Computed values

## hydroxylated monoclinic HfO2(001), with 7.6 bridging OH per nm², surface Hf atom (bonded to 6 O, and to Cl of the adsorbate; 1.1 Å below the adsorbate-free surface's top heavy atom; Hf-O 2.04 to 2.22 Å, Hf-adsorbate Cl 2.73 Å) beside intact adsorbed SiCl4, coverage 0.95 per nm²
PBEsol ΔSCF on r2SCAN+rVV10 geometries results
remark: its lab check passed, but had no case like this; its calibration, in a metal, may not carry over; less sure for a transition metal in a compound
E_B(Hf 4f7/2) (adsorbate-free surface E_vac = 0, calibrated to one experimental line): 21.45 eV

## pristine TiN(100), surface N atom (bonded to 5 Ti, and to Ni of the adsorbate; 0.1 Å below the adsorbate-free surface's top heavy atom) beside reacted NiCp2 (split into C5H5Ni (on N) and C5H5 (on Ti)), adsorbed at an areal density of 0.86/nm²
r2SCAN ΔSCF on r2SCAN+rVV10 geometries results
remark: its lab check passed, but had no case like this; other products may be lower
N 1s binding energy (referenced to the Fermi level, calibrated to one measured line): 397.44 eV
ΔBE(N 1s) vs. the substrate peak: 0.23 eV
N 1s BE shift from the substrate line (initial-state part only): 0.23 eV
final-state relaxation term in BE(N 1s) − BE(substrate N 1s): 0.00 eV

## Si(100)(2×1) with 0.5 ML NH2 and 0.5 ML H paired on each dimer, with NH2 confined to one side of the row, surface N atom (bonded to 2 H and Si, and to Si of the adsorbate; donating an H bond to N; 0.1 Å below the adsorbate-free surface's top heavy atom) beside intact adsorbed Si2Cl6, adsorbed at an areal density of 0.85/nm²
r2SCAN on r2SCAN+rVV10 geometries results
N Bader charge (ground state): -1.70 e
final-state Bader charge of N, including the core-hole charge: -1.50 e

## 3C-carborundum, P_Si-V_C associate, 3C polytype, charge 0, spin 1/2, about Cs symmetry, nucleus: Si with 4 C at 1.88 to 1.89 Å, 3.05 Å from the atom with the most spin, mean of 2 alike
HSE06 results
remark: the isotropic part lacks core polarization
isotropic part of the ²⁹Si hyperfine tensor: -19.5 MHz
²⁹Si dipolar hyperfine coupling T (A∥ = a_iso + 2T): -1.64 MHz

## V_O + 2 H near the a-HfO2/a-SiO2 interface, 1.2 Å into the a-HfO2 from interface 1
HSE06 results
remark: one site in one model; this method missed its lab check
+2/0 CTL referenced to the VBM of amorphous HfO2: 3.39 eV

## clean C54 TiSi2(001) surface, surface Ti atom (bonded to 8 Si, and to Cl and Si of the adsorbate; level with the adsorbate-free surface's top heavy atom; one of 2 alike) beside intact adsorbed SiCl2, adsorbed at an areal density of 0.64/nm²
RPBE ΔSCF on r2SCAN+rVV10 geometries results
remark: its lab check passed, but had no case like this; the thin slab distorts; the surface is metastable, as it has a lower form; its calibration, in a metal, may not carry over; at best metastable, as a reacted form is lower
Ti 2p3/2 binding energy (referenced to the Fermi level, calibrated to one measured line): 453.84 eV

## anatase TiO2 with 1 Y for Ti and 1 V for Ti in 16 formula units, lowest arrangement found, stress-free, space group P1
r2SCAN+rVV10 results
remark: not checked against measurements
average Ti bond length: 1.942 Å
shortest bond distance involving titanium: 1.771 Å
effective number of nearest neighbors around Ti: 5.8
maximum deviation of titanium from its ideal crystallographic position: 0.28 Å
average V bond length: 1.795 Å
shortest bond distance involving vanadium: 1.626 Å

## amorphous Ga2O3 (a-Ga2O3), O atom (bonded to 3 Ga; 3.06 Å from the defect) at interstitial H (charge -1; as H on metal; nearest metals Ga at 1.6 Å, Ga at 1.9 Å, Ga at 2.9 Å, Ga at 3.0 Å and Ga at 3.4 Å)
r2SCAN results
remark: such values missed their lab check; a learned potential made the glass; usually not the lowest form at this charge; includes a lasting rearrangement of the glass
C_Q (e²qQ/h) of ¹⁷O: 5.80 MHz
electric-field-gradient (EFG) asymmetry η: 0.42

## bare Nb(110), reaction WF6 → WF5* + F* (dissociative adsorption), 1.23 nm² cell
r2SCAN+rVV10 results
remark: a structure isn't fully relaxed; other bonds change too
ZPE(TS) − ZPE(initial state of the path): -0.02 eV
zero-point vibrational energy (ZPVE) correction to the TS energy, relative to the separated reactants: -0.03 eV

## isolated Al adatom at the B-type step (triangular microfacet) on Au(111)
RPBE results
remark: the adatom is metastable, as it's lower once it enters or rearranges the surface
E(step foot) − E(terrace): -0.527 eV

## conversion of Ru(acac)2(CO)2* to co-adsorbed Ru(acac)(CO)2* and acac* on Ru(0001) covered beforehand with 4.4 C2H5 per nm², 1.59 nm² cell, acac: acetylacetonate
harmonic transition-state theory on r2SCAN+rVV10//rev-vdW-DF2 results
remark: the same calculation in rev-vdW-DF2 missed its lab check on clean surfaces' barriers; the layer rearranges into a higher form than its reference, and a lower one may exist; the search may have missed a lower arrangement of the layer; a lower path may have been missed; any barrier to entering the layer is left out; may be too fast, as any rise to the separated fragments isn't counted
decadic logarithm of the reactive sticking coefficient at 300 °C in the absence of blocking by the layer: -4.8

## ordered Hf0.5Zr0.5O2 [Pc], C_O defect, 1Hf+2Zr-coordinated O site (mean 2.11 Å), net spin polarization 1 μB in the +1 charge state and 0 μB in the 0 charge state, +1 state taken in its metastable configuration
HISS results
remark: one charge is never the lowest (negative U); such values missed their lab check
vertical emission energy for radiative electron capture at charge state +1: 1.69 eV
vertical optical ionization energy, electron to the conduction band, initial charge state 0: 4.00 eV

## amorphous In-Ga-Zn-O (In:Ga:Zn = 1:3:2), O atom (bonded to 2 Ga and 1 Zn; 3.29 Å from the defect) at interstitial H (charge -1; as H on metal; nearest metals Zn at 1.7 Å, Zn at 1.7 Å, Ga at 2.6 Å, Ga at 3.0 Å and Zn at 3.6 Å)
r2SCAN results
remark: not checked against measurements; a learned potential made the glass; usually not the lowest form at this charge; without the cell's charged background, about 0.2 eV higher per unit of positive charge; with the core hole its sign may differ
O 1s XPS binding energy shift (initial-state approximation) referenced to the mean of all O sites in the defect-free film: 0.01 eV
O 1s binding energy shift in the initial-state approximation, relative to the same atom without the defect: -0.12 eV

## elementary step CH3CH2OH* → CH3CH2O* + H* on Cl-covered Mo(110) with 8.9 preadsorbed Cl atoms per nm², simulation cell of 1.12 nm² in the surface plane
optB88-vdW//rev-vdW-DF2 results
remark: the same calculation in rev-vdW-DF2 missed its lab check on clean surfaces' barriers
transition-state energy relative to the adsorbed reactant: 0.83 eV
transition-state level on the energy profile, with the gas-phase reactant as zero: 0.49 eV

## monolayer of AlInSe3 adopting the α-In2Se3 structure, layer sequence Se–In–Se–Al–Se from top to bottom, uniform P reversal, clamped lattice, polar form defined by the fourfold metal at the bottom
LDA results
remark: not checked against measurements
forward switching barrier from the polar form: 94.36 meV per 5-atom cell
E_b (reversed → polar): 74.91 meV per 5-atom cell

## O interstitial near the amorphous HfO2/amorphous Al2O3 interface, z = 5.8 Å into a-HfO2 (z = 0 at interface 1), bonding neighbors: q = +2, 3 Hf + 1 O, and q = -2, 4 Hf
HSE06 results
remark: one site in one model
total spin magnetisation in charge state 0: 0.00 Bohr magnetons
length of the shortest bond formed by the O atom, with O, in the 0 charge state: 1.446 Å
IAO partial charge on O (charge state 0): -0.42 e

## β-Si3N4(0001) bearing 6.0 NH2 groups and 6.0 NH groups per nm², reaction N-H* + N-SiH2Cl* → (N)2SiH2* + HCl (later ligand exchange; following N-H* + SiH2Cl2 → N-SiH2Cl* + HCl; the grafted Si is bonded to one NH of the surface), 1.50 nm² slab cell
rev-vdW-DF2//r2SCAN+rVV10 results
remark: r2SCAN+rVV10 missed its lab check on barriers; may be largely strain; other bonds change too; the path ends above the lowest product, and the step's own rise may be far lower
overall kinetic barrier for reaction and desorption (largest cumulative climb between any state and a later one): 1.82 eV

## alpha-quartz silicon(IV) oxide, Hf_Si-Zr_Si associate, charge +1, spin 1/2, about C1 symmetry, nucleus: O with 1 Si at 1.62 Å and 1 Zr at 1.90 Å, 2.52 Å from the atom with the most spin
HSE06 results
oxygen-17 hyperfine interaction tensor eigenvalue closest to zero: 0.98 MHz
principal component of A(¹⁷O) with the second-largest magnitude: 1.39 MHz
¹⁷O principal hyperfine coupling constant (largest in magnitude): -21.5 MHz
core spin-polarisation contribution to A_iso(¹⁷O): 6.05 MHz

## α-aluminum(III) oxide [R-3c], C_Al-Mg_Al associate, charge +1, spin 1/2, about C1 symmetry, nucleus: Al with 6 O at 1.86 to 1.96 Å, 1.91 Å from the atom with the most spin
HSE06 results
remark: the isotropic part lacks core polarization
smallest-magnitude principal value of the ²⁷Al hyperfine tensor: -14.0 MHz
principal ²⁷Al hyperfine coupling of second-largest magnitude: -17.2 MHz
largest-magnitude principal value of the ²⁷Al hyperfine tensor: -17.4 MHz

## wurtzite gallium mononitride [P6_3mc], Ge_Ga-V_N associate, charge +1, spin 1/2, about C3v symmetry, nucleus: N with 4 Ga at 1.94 to 1.96 Å, 4.56 Å from the atom with the most spin, mean of 6 alike
DD-PBE0 on HSE06 geometries results
¹⁴N isotropic hyperfine coupling constant: 1.06 MHz
¹⁴N anisotropic hyperfine constant b (A∥ = a + 2b): 0.21 MHz
C_Q(¹⁴N): -0.06 MHz
Voronoi spin population of the atom: 0.004 electrons

## CaF2 (calcium difluoride) [Fm-3m], Y_Ca-F_i associate, charge 0, atom: Y with 9 F at 2.27 to 2.37 Å, part of the defect
r2SCAN ΔSCF results
remark: such values missed their lab check, which had only other elements
Y 3d binding energy minus that of yttrium substituting for calcium in charge state +1: -0.64 eV
Y 3d BE shift due to initial-state effects, relative to the Y-on-Ca defect at q = +1: -0.54 eV
Y 3d XPS shift due to final-state effects (referenced to yttrium substituting for calcium in the +1 charge state): -0.10 eV

## inward diffusion of F at the Al-terminated θ-CuAl2(001) surface, the most weakly bound atom of an adsorbed layer of 5.5 F atoms/nm² (4 per cell), with the others left on the surface, from its most stable site up to 2.15 Å deep to that 2.15 to 5 Å deep
r2SCAN+rVV10 on rescaled rev-vdW-DF2 geometries results
remark: not checked against measurements; not the effective barrier, as the route passes a lower minimum that would trap the atom
saddle-point energy relative to the initial site, ZPE not included: 1.78 eV

## surface-bound CO on the mixed Al/Ru-terminated (110) plane of RuAl, simulation cell of 1.01 nm² in the surface plane
r2SCAN+rVV10//rev-vdW-DF2 results
remark: not checked against measurements; the slab's lower magnetic state isn't used
E_ads per adsorbate at 11.8 nm⁻² (average, negative = bound): -1.96 eV
E_ads per adsorbate at 12.8 nm⁻² (average, negative = bound): -1.81 eV

## O elimination from adsorbed CF3C(O)2CHC(CF3)O, leaving adsorbed hfac and O on Rh(100), hfac: hexafluoroacetylacetonate
rev-vdW-DF2 results
remark: not checked against measurements
reaction energy with each species adsorbed separately: -0.67 eV

## polar orthorhombic (Pca21) Hf0.5Zr0.5O2 with Ce on 12.5% of the cation sites, (001) film at +2% biaxial strain, one quasi-random Hf14Zr14Ce4O64 cell, uniform polarization reversal with oxygen crossing the cation planes, through Pbcm
r2SCAN+rVV10 results
transition-state cell volume normalised by the number of cation sites: 34.24 Å3
calculated band gap E_g (at the transition state): 1.9 eV

## a shorted capacitor of wurtzite Al0.86Sc0.14N (0001) between Ni(111) electrodes, 8 cation planes thick, ordered alloy with zigzag chains of the rarer cation, fcc Ni strained to fit the film, abrupt single-domain model
r2SCAN+rVV10 results
remark: not checked against measurements
zero-field OOP polarization of the mid-film geometry (layered-hexagonal ref.): 124.0 μC/cm²
electric displacement field at the center of the film: 124.7 μC/cm²
mid-film ε_⊥ (vs. bulk clamped to the film's in-plane lattice): 0.1 %
mean bulk cation–anion polar displacement along the out-of-plane direction: 0.56 Å

## rhombohedral perovskite lanthanum aluminium oxide, Re_Al defect
DD-RSH-CAM results
most positive stable charge: 4 e
lowest stable charge state: -2 e

## TiO2(001) (anatase, hydroxylated, terminal OH at 4.7 nm⁻²), O atom (in C6H18N3O3Ti; bonded to 2 O) of the adsorbed product of the step O-Ti(NMe2)3* + O3 → O-Ti(NMe2)2(NMeCH2-OOOH)* (earlier: Ti(NMe2)4 binds at O-H and loses NMe2 as HNMe2), adsorbed at an areal density of 0.78/nm²
r2SCAN on r2SCAN+rVV10 geometries results
remark: the real surface's full reconstruction is left out; the product may have lower forms; less sure, as electrons probably drifted into a level that the hole pulls down
final-state Bader charge of O, including the core-hole charge: 0.01 e
increase in the adsorbate's Bader electron population with the core hole (an overestimate of the charge transfer): 0.15

## [Cu(NO3)(OH)(H2O)3]⁰(aq), square pyramidal, doublet, ligand bound by 1 O; ligand, in any protonation state: nitrate
B3LYP-D4/C-PCM with 12 explicit outer waters results
number of H-bonds donated by the solute to the outer waters: 6
number of H-bonds accepted from outer-shell waters: 4

## (0001) face of wurtzite-structure ZnO after hydroxylation, carrying 5.6 OH bridges per nm², B atom (in B2H6; bonded to 3 H, and to O of the surface) of reacted B2H6 (rearranged), adsorbed at an areal density of 0.92/nm²
PBEsol ΔSCF on r2SCAN+rVV10 geometries results
remark: not checked against measurements; the slab has an unscreened polarization field; other products may be lower
B 1s core-level shift with respect to B bound to 4 H and another B in gaseous B2H6: -3.32 eV

## amorphous In-Ga-Zn-O (In:Ga:Zn = 2:1:2), H on metal at interstitial H (charge -1)
LAK on r2SCAN geometries results
remark: such values missed their lab check, which had only other elements; a learned potential made the glass; some sites aren't minima in HSE06; some sites include a lasting rearrangement of the glass; most sites probably have a lower form
avg. absolute ²H QCC (C_Q, 28 sites): 0.059 MHz
minimum magnitude of the ²H quadrupolar coupling constant C_Q over 28 sites: 0.037 MHz
highest absolute value of C_Q(²H) across 28 sites: 0.087 MHz
²H NQCC (C_Q) magnitude scatter (1σ, N = 28 sites): 0.015 MHz
mean absolute value of C_Q(H-2) over the 3 sites bonded to 2 Ga: 0.071 MHz
mean absolute value of C_Q(H-2) over the 5 sites bonded to 2 In: 0.048 MHz

## O-deficient site (V_O) with added H close to the a-La2O3/a-SiO2 interface, 1.8 Å into the a-La2O3 from interface 1
TASK results
remark: one site in one model; a metastable level in HSE06; the passivant doesn't stay bonded at the defect; a nearby site is lower; a lower state of another sort isn't counted; includes a wider rearrangement of the stack; an unsure charge correction; the same calculation in HSE06 missed its lab check
+3/+2 CTL referenced to the VBM of amorphous La2O3: 3.52 eV
+2/+1 CTL referenced to the VBM of amorphous La2O3: 1.27 eV